DFT results

According to r2SCAN-D4//ωB97X-D3(BJ), the gas-phase dissociative electron attachment e⁻ + SiH(NHMe) → Si(NHMe) + H⁻ (remark: not checked against measurements) has a 0 K thermochemical threshold energy of 2.39 eV.